Calculated properties

formula	symmetry	case	theory	work function Φ [eV]
(100)-oriented half-Heusler MgCuSb surface	#216	outermost layer a half layer of Cu, subsurface MgSb	r2SCAN	4.00
(101)-oriented tetragonal iron trialuminide surface	#136	outermost layer Fe, subsurface Al	r2SCAN	4.65